Ba3La4O9 (space group R3), substitutional bromine impurity at the oxygen site (site 3 of 3), 1/18 substitution by r2SCAN+D3(BJ)-ATM (remark: doubtful: it includes the strain energy of another functional's geometry) => substitution energy 2.80 eV
Zr6FeSi2 (space group P31m), Pb substituting for Si, 1 in 6 by r2SCAN+SOC => substitution energy 1.16 eV
CaTi2O4 (space group Cmcm), Re substituting for Ti, 1 in 12 by optB88-vdW (remark: doubtful: it includes the strain energy of another functional's geometry) => substitution energy 5.41 eV
GeBi2Te4 (space group R-3m), substitutional phosphorus impurity at the bismuth site, 1/8 substitution by rVV10 => substitution energy 1.13 eV
Ni2Au2In (space group C2/c), Ag substituting for Au (next to 2 Au, 2 In and 6 Ni), 1 in 12 by PBEsol => substitution energy 0.33 eV
Mg2RuIn (space group P63/mmc), substitutional cadmium impurity at the indium site, 1/8 substitution by LDA (remark: doubtful: it includes the strain energy of another functional's geometry) => substitution energy 0.60 eV
pyrite-type ruthenium dioxide, substitutional copper impurity at the ruthenium site, 1/8 substitution by PET-MAD-S 1.6 (machine-learned potential) => substitution energy 1.99 eV
ReO3-type titanium trifluoride, substitutional hafnium impurity at the titanium site, 1/8 substitution by r2SCAN (remark: doubtful) => substitution energy -0.54 eV
IrAgCu6 (space group P4/mmm), substitutional magnesium impurity at the silver site, 1/4 substitution by PET-MAD-S 1.6 (machine-learned potential) => substitution energy -0.46 eV
Cu2C3S3 (space group P-1), substitutional rhodium impurity at the sulfur site (site 1 of 3), 1/12 substitution by LDA (remark: doubtful: it includes the strain energy of another functional's geometry) => substitution energy 2.54 eV
V3Te2 (space group I4/mmm), substitutional phosphorus impurity at the tellurium site, 1/10 substitution by vdW-DF-cx (remark: doubtful: it includes the strain energy of another functional's geometry) => substitution energy -0.42 eV
LiBeSb (space group Cmc21), substitutional magnesium impurity at the lithium site, 1/8 substitution by HSE06 => substitution energy 1.87 eV
delafossite LaCuO2, substitutional chromium impurity at the copper site, 1/8 substitution by r2SCAN+rVV10 => substitution energy 0.07 eV
Nb2W2S5Te3 (space group Pm), substitutional tantalum impurity at the niobium site (4-fold site), 1/4 substitution by rev-vdW-DF2 => substitution energy 0.05 eV
ThCr2Si2-type SrRh2As2, substitutional lead impurity at the arsenic site, 1/10 substitution by PBEsol => substitution energy 1.28 eV
LaCoIn5 (space group P4/mmm), Sr substituting for La, 1 in 4 by OFR2 (remark: doubtful: it includes the strain energy of another functional's geometry) => substitution energy 0.88 eV
delafossite CuAlO2 (space group R-3m), Zr substituting for Cu, 1 in 16 by PBEsol (remark: doubtful) => substitution energy 0.65 eV
Ti5Al2C3 MAX phase, substitutional ruthenium impurity at the aluminum site, 1/8 substitution by PBEsol => substitution energy 1.58 eV
Pb5CdSe3Te3 (space group Pmm2), substitutional aluminum impurity at the lead site (site 3 of 5), 1/10 substitution by HSE06 (remark: doubtful: it includes the strain energy of another functional's geometry) => substitution energy 0.48 eV
Pt4Pd5In4 (space group P-1), substitutional aluminum impurity at the indium site, 1/8 substitution by MACE-MPA-0 (machine-learned potential) => substitution energy -0.87 eV
Ir7Co (space group Fm-3m), substitutional nickel impurity at the cobalt site, 1/4 substitution by MACE-MPA-0 (machine-learned potential) => substitution energy 0.08 eV
γ-Nb4N3 (space group I4/mmm), Se substituting for N (site 1 of 2), 1 in 15 by r2SCAN => substitution energy 4.12 eV
Ga2B4As3Sb3 (space group P3m1), substitutional aluminum impurity at the boron site (site 3 of 4), 1/12 substitution by PBEsol => substitution energy 0.18 eV
scheelite hafnium germanate, substitutional yttrium impurity at the hafnium site, 1/4 substitution by r2SCAN (remark: doubtful) => substitution energy 2.56 eV
TiPt3S3Se5 (space group Cm), substitutional bismuth impurity at the selenium site (site 5 of 5), 1/10 substitution by HSE06+D3(BJ) => substitution energy 0.80 eV
Hf3Zn3N (space group Fd-3m), substitutional lanthanum impurity at the hafnium site, 1/12 substitution by rev-vdW-DF2 (remark: doubtful: it includes the strain energy of another functional's geometry) => substitution energy 1.84 eV
Ta4V3Rh (space group P4/mmm), substitutional molybdenum impurity at the vanadium site (site 3 of 3), 1/12 substitution by HSE06 => substitution energy -0.48 eV
In2NP (space group Cm), substitutional selenium impurity at the phosphorus site (site 3 of 3), 1/9 substitution by r2SCAN+D3(BJ)-ATM => substitution energy -0.45 eV
MgIn2HfO6 (space group R3), substitutional gallium impurity at the indium site (site 1 of 2), 1/8 substitution by r2SCAN => substitution energy -0.31 eV
chalcopyrite copper indium diselenide (space group I-42d), substitutional tungsten impurity at the indium site, 1/10 substitution by PBEsol => substitution energy 3.20 eV
TaMoS3Se (space group R3m), Br substituting for Se, 1 in 4 by rVV10 => substitution energy 0.28 eV
Zn3Al (space group P4/mmm), substitutional silver impurity at the zinc site (next to 4 Al and 8 Zn), 1/24 substitution by vdW-DF3-opt1 (remark: doubtful: it includes the strain energy of another functional's geometry) => substitution energy -0.16 eV